Computed values

formula	space group	case	theory	remark	result
AlN(10-10) slab whose top Al atoms each carry one OH and whose top N atoms each carry one H	-	recoil ejection of Al(OH) from the surface, Al(OH) with 3 Al-N bonds to the surface given a translational kick straight out along the normal, its Al starting 2.16 Å under the highest atom, in a 0.93 nm² cell at 0 K	RPBE on r2SCAN geometries	not checked against measurements	energy to remove a neutral Al(OH) fragment to infinity without any relaxation 8.31 eV
SiFI3 adsorbed on the Co/Si-terminated CoSi2(110) surface	-	-	detailed balance with unit sticking on r2SCAN+rVV10//rev-vdW-DF2	the same calculation in rev-vdW-DF2 missed its lab check on binding energies	log10(k_des/s⁻¹) at 200 °C 5.7; log10(k_des/s⁻¹) at 300 °C 7.7; log10(k_des/s⁻¹) at 400 °C 9.0
polar orthorhombic (Pca21) ZrO2 with La on 6.25% of the cation sites and compensating vacancies on 1.56% of the O sites	-	(111) film at -1% biaxial strain, one quasi-random Zr30La2O63 cell, uniform polarization reversal with oxygen crossing the cation planes, through Pbcm	r2SCAN+rVV10	-	V‡ per cation site 33.65 Å^3; theoretical E_gap (at the transition state) 3.8 eV
B2Ta	P6/mmm	Mn diffusion by exchange with a vacancy, occupying the Ta lattice site, associated with a missing Ta atom	PBEsol on r2SCAN geometries	not checked against measurements	vacancy–solute binding energy, positive for attraction -0.03 eV
F on O's site in amorphous In-Zn oxide (In:Zn = 1:3)	-	at an O site originally bonded to In at 2.08 Å, In at 2.11 Å, Zn at 2.15 Å, In at 2.35 Å	HSE06 (relaxed in HSE06)	a learned potential made the glass; not checked against measurements; one site in one model	Fermi level, counted upwards from the conduction band minimum, at which the ion takes two electrons and parts into a neutral O vacancy and a distant ion (charge +1) 0.56 eV
antimony-doped anatase TiO2 (I41/amd), 6.25% Ti-site substitution, 1.8×10²¹ cm⁻³	-	periodic charge-neutral doping, pristine r2SCAN lattice constants, SOC not included	HSE06 on r2SCAN geometries	not checked against measurements	ΔE_VBM (doped minus undoped, host cores aligned) -0.156 eV; VBM spectral weight 98 %; proportion of the VBM wavefunction residing on Sb 0.3 %; CBM shift upon doping, with host-core alignment -0.059 eV; fraction of spectral weight preserved at the conduction band edge 90 %; Sb character of the CBM 0.1 %
a-InGaO (In:Ga = 3:1)	-	In atom (bonded to 5 O at 2.06 to 2.27 Å), defect-free, melt-quenched sample 8	r2SCAN	such values missed their lab check, which had only other elements; a learned potential made the glass	¹¹⁵In nuclear quadrupole coupling constant (C_Q) 388 MHz; η_Q 0.75
amorphous In-Ga-Zn oxide (In:Ga:Zn = 1:4:1)	-	O atom (bonded to 1 In and 3 Ga; 3.73 Å from the defect) at an O vacancy (charge +2; the missing O was bonded to 3 In and 1 Ga; nearest metals In at 2.4 Å, In at 2.5 Å, In at 2.5 Å, Ga at 2.5 Å and Ga at 3.2 Å)	r2SCAN	such values missed their lab check; a learned potential made the glass; includes a lasting rearrangement of the glass	electric quadrupole coupling constant C_Q of the O-17 nucleus 2.04 MHz; η_Q 0.61
Ge(100)-(2×1):H,OH with one of each on every dimer and all OH along the same edge of the row	-	C atom (in C2H5Zn; bonded to 3 H and C) of reacted ZnEt2 (split into C2H6OZn (with OH from the slab, on O) and C2H5 (on Ge)), adsorbed at a surface density of 0.78 × 10¹⁴ per cm²	PBEsol ΔSCF on r2SCAN+rVV10 geometries	its lab check passed, but had no case like this; other products may be lower	C 1s BE (vs. E_vac of the adsorbate-free surface, one-point calibration to experiment) 289.07 eV
a-InZnO (In:Zn = 1:1)	-	In atom (bonded to 4 O; 3.92 Å from the defect) at an O vacancy holding one H (charge +1; as H on metal; the missing O was bonded to 3 In; nearest metals In at 1.9 Å, In at 2.3 Å, In at 2.6 Å, Zn at 3.3 Å and Zn at 3.3 Å)	LAK on r2SCAN geometries	such values missed their lab check, which had only other elements; a learned potential made the glass; includes a lasting rearrangement of the glass	¹¹⁵In nuclear quadrupole coupling constant (C_Q) 358 MHz
wurtzite GaN	P63mc	Cd on Ga's site next to Mn on Ga's site, in its lowest form at each charge	r2SCAN	not checked against measurements	lowest eigenvalue of the elastic dipole tensor in charge state 0 (positive for lattice expansion) 6.6 eV; second-largest principal component of the elastic dipole tensor for charge state 0 (positive if the defect expands the lattice) 7.7 eV; maximum eigenvalue of the elastic dipole tensor P_ij for q = 0 (positive = expansive) 13.3 eV
HfO2	Pca2_1	F–vacancy complex (F_O–V_O), charge 0, spin 1/2, on the O site with 3 Hf at a mean 2.10 Å and the O site with 4 Hf at a mean 2.18 Å, about C1 symmetry, nucleus: Hf with 6 O at 2.06 to 2.22 Å, 3.25 Å from the atom with the most spin	PBEsol on HSE06 geometries	the electron may be partly the host's own	spin-up minus spin-down electron count in the atom's Voronoi cell 0.128 electrons
SiO2 on Si0.75Ge0.25(001) pseudomorphic to Si	-	Si atom (bonded to 3 O at 1.62 to 1.65 Å and 1 Si at 2.56 Å; 1.3 Å from the defect's centre; 1.7 Å into the amorphous SiO2 from the interface) at an O vacancy (charge 0; 2.2 Å into the amorphous SiO2 from the interface) in a stack	HSE06	one small model of the interface; the alloy is an ordered stand-in	ground-state IAO charge of Si 1.39 e
CTa	Fm-3m	S bound to the C vacancy	PBEsol on rescaled r2SCAN geometries	not checked against measurements; the small cell strains the interstitial, raising its energy	log₁₀(N_vac/N_host) for a trapped S fraction of 0.5 at T = 100 °C -78.1; log₁₀(N_vac/N_host) for a trapped S fraction of 0.5 at T = 400 °C -43.0; log₁₀(N_vac/N_host) for a trapped S fraction of 0.5 at T = 800 °C -26.7
a-Si:H supercell of composition H12Si108 (hydrogen atomic fraction 10%)	-	reaction Si-Si + HCl → Si-Cl + H-Si of one molecule with one Si-Si bond, representative site, bond length 2.41 Å, first shell of attacked Si: 4 Si, first shell of leaving Si: 4 Si at 90°, 107°, 118° to the bond	transition-state theory on r2SCAN+rVV10	not checked against measurements; a learned potential made the glass; other bonds change too; may be several orders of magnitude too high; the highest of 2 saddles; no tunnelling or back reaction	log10 of the reaction rate constant k in s⁻¹ at 25 °C, starting from the molecular precursor state beside the bond 10.6
TS for cleavage of the In-N bond of the InN cluster model In(NH2)2(NH3)-NHIn(NH2)2(NH3) by acid hydrolysis with aqueous H3O⁺	-	3 further explicit waters, etchant at 1 mol/L, hydrolysis; at this point: In-N breaks	B3LYP-D4/C-PCM	-	In–N_LG distance (LG: leaving group) 3.199 Å; imaginary frequency magnitude 115 cm^-1
one H substituting for O in amorphous In-Sn-Zn oxide (In:Sn:Zn = 4:1:1)	-	averaged across sites	HSE06	a learned potential made the glass; not checked against measurements; in r2SCAN it would probably ionise first at some sites	lowest barrier for a single H hop between metal atoms, charge state +1 1.49 eV; ΔE‡ of the lowest-barrier hop from H on metal to hydroxyl, defect charge +1 0.96 eV
α-cristobalite SiO2(101) with a single-silanol density of 4.9 nm⁻²	-	band of the bend of OH bonded to Si (mixed with the C-C stretch of CH3 bonded to C; the lower in wavenumber of 2 such; 2 modes per cell) at the reacting site after the step O-SiMe3* + SiH2(NEt2)2 → O-SiH2(NEt2)* + SiMe3(NEt2) (earlier: SiMe3(NMe2) binds at O-H and loses NMe2 as HNMe2), cell area 1.6 nm²	PBEsol	such values missed their lab check in r2SCAN+rVV10; the product may have lower forms	intensity-weighted band centre (harmonic) 1034 cm^-1
an adlayer of atomic Al on Al/Cu-terminated η2-CuAl(001) (axes b < c < a)	-	1.23 nm² cell	rev-vdW-DF2	not checked against measurements	ΔE_f per adsorbate at 0.8 nm^-2 vs. Al(s), mean 0.15 eV; ΔE_f per adsorbate at 2.4 nm^-2 vs. Al(s), mean -0.02 eV; ΔE_f per adsorbate at 4.1 nm^-2 vs. Al(s), mean -0.03 eV; ΔE_f per adsorbate at 6.5 nm^-2 vs. Al(s), mean -0.03 eV; ΔE_f per adsorbate at 8.1 nm^-2 vs. Al(s), mean -0.03 eV; ΔE_f per adsorbate at 10.6 nm^-2 vs. Al(s), mean -0.02 eV
free-standing 2H-MoSe2 monolayer containing C_Se next to V_Se in the opposite Se sublayer	-	-	HSE06	a lower bound, as the guest's own compounds aren't counted; not checked against measurements	E_f (q = 0), Mo-rich, μ_C from graphite 2.64 eV; E_f (q = 0), Se-rich, μ_C from graphite 4.95 eV
wurtzite OZn	-	Cu–Li complex (Cu_Zn–Li_i), defect charge of 0	r2SCAN	-	average Bader charge of 2 Zn atoms 3.5 Å from the defect center 1.25 e; average Bader charge of 2 O atoms 3.8 Å from the defect center -1.27 e
perovskite-phase BaTiO3 with 1 gallium and 1 tantalum co-substituted for titanium in every 8 formula units	-	lowest-energy configuration found, zero stress, space group Cm, pseudocubic axes with a ≤ b ≤ c	PBEsol	not checked against measurements; includes local shifts around the defects	average polar displacement of Ti along a 0.060 Å; average polar displacement of Ti along b 0.060 Å; mean Ti polar displacement along the c axis 0.117 Å
Cu(100) with subsurface interstitial B	-	B areal density 1.7 nm⁻², energetically preferred site in the top 2.15 Å of the solid	r2SCAN+rVV10 on rescaled rev-vdW-DF2 geometries	the same calculation in rev-vdW-DF2 missed its lab check on pure metals; a host atom moved far off its site; metastable, as a structure with a displaced host atom lies lower	formation energy of absorbed B from gas-phase BH3 with 3/2 H2(g) as by-product (negative means exothermic) 0.33 eV; energy relative to the B adatom 0.49 eV
BiSbTe3	P2/m	Ga on Bi's site, an ordered alloy	r2SCAN+rVV10 with HSE06 band edges	an unsure finite-size correction; a lower state may be missing; a charge may not be stable; this method missed its lab check on levels	E_ZPL (hole capture, initial charge -1) 0.37 eV; Franck-Condon shift d_FC for capture of a hole by a center of charge -1 0.17 eV; ΔE_b (classical, nonradiative hole capture, q = -1) 0.06 eV